Calculated properties

Crystal	Space group	Case	Functional	Remark	Result
rhombohedral lanthanum aluminum oxide	-	V_O migration, ion charge: -2, path: the easiest that leads in all three directions	r2SCAN on a learned potential's paths	-	Em (3D) 0.61 eV
RbDyO2	R-3m, rhombohedral	V_Dy defect	r2SCAN with HSE06 band edges	-	ZPL energy for electron capture by the -2 charge state 3.06 eV; reorganisation energy λ for electron capture by a centre of charge -2 1.03 eV; average phonon energy ⟨ħω⟩ for electron trapping at a defect of charge -2 36 meV; HR factor S, lower limit (e⁻ capture, charge state -2) 28.5; classical electron capture barrier ΔEb (initial charge -2) 0.99 eV; PL peak position for radiative electron capture by the -2 charge state 2.02 eV
tellurium trioxide	C2/m, monoclinic	(001) facet, terminated by 3 O over 2 Te, from the bulk band edges	HSE06	-	conduction band minimum below the vacuum level 6.43 eV
D03-ordered Fe3Co	-	(111) facet, terminated by Fe over Co and, on the other side, terminated by Fe over Fe and Co	r²SCAN	-	mean specific surface energy 2.87 J/m^2; mean direction-averaged surface stress (tensile positive) 1.1 N/m
La6SiP4	Cmcm, orthorhombic	(010) facet, terminated by 2 La over La	r2SCAN+rVV10	-	isotropic part of the surface stress tensor (positive for tension) -0.6 N/m
BaGa(BO3)F2	P63/m, hexagonal	V_Ba defect, in the growth that favours it most	r2SCAN with HSE06 band edges	-	formation energy with the Fermi level at midgap 1.09 eV
MgZnTeSe	R3m	self-trapped hole	r2SCAN+rVV10	no self-trapped carrier was found	E_trap 0.00 eV
sarcopside-type nickel orthophosphate	-	-	r2SCAN+U	-	convex hull distance ΔE_hull 0.0 meV atom⁻¹; calculated density 4.38 g/cm^3
Cu2HgIn2S5	Cm	F on S's site, site 2a at 0.29 0 0.53	HSE06	-	ε(0/+1) − Ev 0.74 eV; Ec − ε(0/+1) 0.00 eV
Hg2As3Br	C2/c	Se on Br's site	r2SCAN+rVV10 with HSE06 band edges	-	FWHM at 300 K of the luminescence from electron capture by a centre of charge 0 0.21 eV
CuAlS2	P-4m2	Si on Al's site, in the growth that favours it most	r2SCAN with HSE06 band edges	-	ΔEf(q = +1) with the Fermi energy at the VBM -0.31 eV; ΔEf(q = -1) with the Fermi energy at the VBM 3.89 eV; ΔEf(q = -2) with the Fermi energy at the VBM 7.05 eV
monoclinic HfO2	P21/c	Si on Hf's site next to Zr on Hf's site	HSE06	some electrons of Si_Hf–Zr_Hf(-2) may be the host's own; shallow levels aren't counted	minimum stable defect charge q -2 e
theta-aluminium oxide	-	H_i–H_i center	PBE0	-	E_bind ((H_i-H_i)^{+2} formed from H_i^{+1} + H_i^{+1}, energy released on pairing) -0.44 eV; E_bind ((H_i-H_i)^{0} formed from H_i^{-1} + H_i^{+1}, energy released on pairing) 1.34 eV; E_bind ((H_i-H_i)^{-2} formed from H_i^{-1} + H_i^{-1}, energy released on pairing) -0.10 eV
In2SnBi2	C2/m, monoclinic	(113) facet, terminated by In (out of InBi) over Bi (out of InBi) and In	r2SCAN+rVV10	-	isotropic part of the surface stress tensor (positive for tension) 0.5 N/m
scheelite-type rubidium perrhenate	-	(101) facet, terminated by Rb over O, from the bulk band edges	r²SCAN	-	ionisation energy 6.84 eV
CaCr2O4	Pnma	(101) surface, ending in O over O and Cr	r2SCAN+U	-	outward relaxation of surface O atoms relative to the slab center -0.22 Å
sodalite-type Mg4P6N12S	-	(211) facet, terminated by a half-occupied layer of N over N	r²SCAN	-	vacuum work function 5.64 eV
CaSn2F6	P-1	(010) surface, ending in F over SnF, from the bulk band edges	r2SCAN+rVV10	-	conduction band minimum below the vacuum level 2.57 eV
InAs0.889Sb0.111	F-43m	random alloy	r2SCAN+rVV10	-	mean In–As NN distance 2.64 Å; mean In–Sb NN distance 2.78 Å
ZnFeIrO6	P-31c, trigonal	(10-10) facet, terminated by FeO2 (out of FeIrO4) over IrO2 (out of FeIrO4) and Zn2O4, from the bulk band edges	r²SCAN	-	ionisation energy 6.34 eV
Ca2Bi	I4/mmm	(110) surface, ending in half a plane of Ca over CaBi	r2SCAN+rVV10	-	surface energy γ 0.69 J/m^2
HgZn3Te4	Pmn21, orthorhombic	H_i defect	DD-RSH-CAM	-	ε(−1/+1) − Ev 1.07 eV; Ec − ε(−1/+1) 0.98 eV
vanadia	Cmcm, orthorhombic	Mo_V defect	r2SCAN+rVV10 with HSE06 band edges	-	0–0 transition energy for hole capture starting from charge state 0 2.79 eV; Franck–Condon shift for hole capture at charge 0 0.33 eV; average phonon energy for hole capture in charge state 0 84 meV; lower limit on the Huang–Rhys factor for hole capture by a center of charge 0 3.9; classical energy barrier for hole capture by multiphonon emission at charge 0 4.62 eV; PL peak position for radiative hole capture by the 0 charge state 2.47 eV
scandium trifluoride	Pm-3m, cubic	Li_i defect, in the growth that favours it most	r2SCAN with HSE06 band edges	further charges may be stable	formation energy with the Fermi level at midgap -2.26 eV
BaAs2O6	C2/c, monoclinic	(010) facet, terminated by 2 O over As	r²SCAN	-	isotropic part of the surface stress tensor (positive for tension) 1.6 N/m
RbH2SBr	Pmma	-	r2SCAN+rVV10	-	exfoliation energy normalised by in-plane area 17.9 meV Å⁻²; E_exf 83 meV atom⁻¹; ionization potential (IP) of the isolated layer 5.40 eV; monolayer EA 0.95 eV; out-of-plane distance between a layer's outermost nuclei 7.14 Å
AgBSe2	P21, monoclinic	-	r2SCAN+rVV10	-	average volume per atom 21.4 Å^3/atom
C7H6NNaO3S2	P212121, orthorhombic	(001) facet, terminated by H over CH	r2SCAN+rVV10	-	surface energy γ 0.10 J/m^2
Sc5TaC4	C2/m	(001) surface, ending in Sc over Sc and C and, on the other side, ending in Sc over C	r²SCAN	-	mean specific surface energy 1.69 J/m^2; mean direction-averaged surface stress (tensile positive) -0.2 N/m
hexagonal lanthanum(III) oxide	P-3m1, trigonal	V_La–Sr_La center	r²SCAN	the host may rearrange around Sr_La–v_La(-2)	ε(−4/−2) − Ev 0.94 eV
zirconium trisulfide	Cmcm, orthorhombic	As_S defect, site 8g at 0.2 0.91 0.25, in the growth that favours it most	r2SCAN+rVV10 with HSE06 band edges	-	formation energy with the Fermi level at midgap 1.31 eV
GeSi2As3	C2/m	-	r2SCAN+rVV10	-	convex hull distance ΔE_hull 7 meV atom⁻¹; cohesive energy (E_coh) 3.90 eV atom⁻¹; calculated density 4.22 g/cm^3